TaNbC2 (P4/mmm) by r2SCAN meta-GGA → phonon cutoff energy 83 meV
CuIn2 (Fm-3m) by r2SCAN meta-GGA → phonon cutoff energy 22 meV
LaAuAl3 (I4mm) by r2SCAN meta-GGA → phonon cutoff energy 43 meV
LiO2 (Immm) by r2SCAN meta-GGA → phonon cutoff energy 150 meV
beta-gallium oxide, electrons as charge carriers by PBEsol on HSE06 bands (remark: The power factor isn't converged with the carriers' mesh of wavevectors) → phonon cutoff energy 98 meV
SrPt4Ge12 (Im-3) by r2SCAN meta-GGA → phonon cutoff energy 28 meV
hexagonal close-packed magnesium by r2SCAN meta-GGA → phonon cutoff energy 33 meV
YAg2Si2 (I4/mmm) by r2SCAN meta-GGA → phonon cutoff energy 61 meV